Computed values

Q: What does PET-OMat-S (machine-learned potential) give for the (010) facet of CrTiH (Amm2, No. 38) (6.4 Å thick film)?
A: The surface energy per unit area is 1.9 J/m².

Task: estimate the DFT-r2SCAN result for the (11-20) facet of ordered GaP0.2As0.8 (R3m, No. 160) (8.1 Å thick film) (remark: doubtful: it includes the strain energy of another functional's geometry).
Answer: surface energy per unit area 0.7 J/m²

Q: What does DFT-PBEsol give for the (0001) facet of hexagonal TaSi2 (6.6 Å thick film)?
A: The surface energy per unit area is 2.6 J/m².

Q: What does DFT-PBEsol give for the (11-20) facet of wurtzite CdTe (11.5 Å thick film)?
A: The surface energy per unit area is 0.2 J/m².

Q: What does PET-OMat-S (machine-learned potential) give for the (001) facet of Al5Co (P2/m, No. 10) (13.0 Å thick film)?
A: The surface energy per unit area is 0.8 J/m².

Q: What does DFT-PBE give for the (100) facet of TiNbO4 (I-4m2, No. 119) (5.9 Å thick film)?
A: The surface energy per unit area is 0.7 J/m².

Task: estimate the DFT-PBE result for the (11-20) facet of BiLiO3 (R-3c, No. 167) (8.1 Å thick film) (remark: doubtful: it includes the strain energy of another functional's geometry).
Answer: surface energy per unit area 1.1 J/m²

Q: What does DFT-PBE give for the (010) facet of VScB2 (P21/m, No. 11) (4.6 Å thick film) (remark: doubtful: it includes the strain energy of another functional's geometry)?
A: The surface energy per unit area is 2.6 J/m².

Task: estimate the MACE-MPA-0 (machine-learned potential) result for the (001) facet of RuCo (Cmcm, No. 63) (9.8 Å thick film).
Answer: surface energy per unit area 2.6 J/m²

Q: What does PW91 give for the (110) facet of thortveitite-type V2Zn2O7 (5.0 Å thick film) (remark: doubtful: it includes the strain energy of another functional's geometry)?
A: The surface energy per unit area is 0.4 J/m².

Q: What does DFT-PBEsol give for the (111) facet of Pd (20.5 Å thick film) (remark: doubtful: it includes the strain energy of another functional's geometry)?
A: The surface energy per unit area is 1.7 J/m².
In experiments on Pd (fcc, Fm-3m), the mean surface energy is 2.1 J/m².

Task: estimate the DFT (LDA) result for the (0001) surface of Mg3Au (P63/mmc) (8.6 Å film) (remark: doubtful: it includes the strain energy of another functional's geometry).
Answer: surface energy per unit area 1.1 J/m²